DFT results

With RPBE ΔSCF on r2SCAN+rVV10 geometries, we obtain for a surface Ta atom (bonded to 5 N, and to O of the adsorbate; 0.5 Å below the adsorbate-free surface's top heavy atom; one of 4 alike) beside intact adsorbed Ti(OiPr)4 on distorted cubic TaN(100) without adsorbates (coverage 0.65 per nm²) (remark: its lab check passed, but had no case like this; the thin slab distorts; the surface is metastable, as it has a lower form; the slab is probably too thin, so it may be 0.4 eV off) a Ta 4f7/2 chemical shift referenced to the substrate's own Ta 4f7/2 line of -0.09 eV.